{"formula": "rhombohedral Cl12 Co1 Sc7", "sg": "No. 148", "case": "(11-20) facet, outermost layer Cl, subsurface Cl", "xc": "DFT-r2SCAN", "surface energy σ [J/m2]": 0.19}
{"formula": "orthorhombic Cd2 Mg1 S3", "sg": "No. 36", "case": "(100) facet, outermost layer CdS, subsurface MgS", "xc": "DFT-r2SCAN", "surface energy σ [J/m2]": 0.46}
{"formula": "tetragonal Ba1 P2 Rh2", "sg": "No. 139", "case": "(101) facet, outermost layer P, subsurface Rh", "xc": "DFT-r2SCAN", "surface energy σ [J/m2]": 0.91}
{"formula": "rhombohedral Cd1 Hg1 S1 Se1", "sg": "No. 160", "case": "(11-20) facet, outermost layer Cd1 Hg1 S1 Se1, subsurface Cd1 Hg1 S1 Se1", "xc": "r2SCAN+rVV10", "surface energy σ [J/m2]": 0.41}
{"formula": "hexagonal As2 La2 Pt1", "sg": "No. 194", "case": "(10-12) facet, outermost layer La, subsurface a half-occupied layer of Pt and As", "xc": "r2SCAN+rVV10", "surface energy σ [J/m2]": 1.23}
{"formula": "monoclinic Ba2 Ca1 In2 P4", "sg": "No. 12", "case": "(100) facet, outermost layer P, subsurface In", "xc": "r2SCAN+rVV10", "surface energy σ [J/m2]": 0.86}
{"formula": "orthorhombic Bi1 Mg5 Y6", "sg": "No. 71", "case": "(100) facet, outermost layer Bi1 Mg5 Y6, subsurface Bi1 Mg5 Y6", "xc": "DFT-r2SCAN", "surface energy σ [J/m2]": 0.99}
{"formula": "orthorhombic Ta1 W3", "sg": "No. 63", "case": "(110) facet, outermost layer TaW, subsurface 2 W", "xc": "DFT-r2SCAN", "surface energy σ [J/m2]": 3.64}
{"formula": "CeYbS3", "sg": "Cmcm", "case": "(100) surface, ending in CeYbS3 over CeYbS3", "xc": "DFT-r2SCAN", "surface energy σ [J/m2]": 1.00}
{"formula": "triclinic Bi1 O4 Zr1", "sg": "No. 2", "case": "(010) facet, outermost layer a half-occupied layer of O, subsurface a half-occupied layer of O and Bi", "xc": "DFT-r2SCAN", "surface energy σ [J/m2]": 0.82}
{"formula": "orthorhombic Mn1 Pd3 Pt2", "sg": "No. 65", "case": "(131) facet, outermost layer Mn1 Pd3 Pt2, subsurface Mn1 Pd3 Pt2", "xc": "DFT-r2SCAN", "surface energy σ [J/m2]": 1.62}
{"formula": "tetragonal Hf1 Ni1 Zn5", "sg": "No. 123", "case": "(001) facet, outermost layer a half-occupied layer of Ni, subsurface 2 Zn", "xc": "DFT-r2SCAN", "surface energy σ [J/m2]": 1.51}